Simulation summary

## 1T-SnSSe
revTPSS results
remark: doubtful: it includes the strain energy of another functional's geometry
formation energy: -0.4 eV per atom